Simulation summary

Crystal	Symmetry	Functional	Average volume per atom [A^3/atom]
KLiBe2F6	C2/c, #15	r2SCAN	11.1
AgCl9	P1, #1	PBE	33.6
TlAlSi2Te5	P1, #1	r²SCAN+rVV10	33.0
K3Fe2Si2O8	P-4	PBE	16.1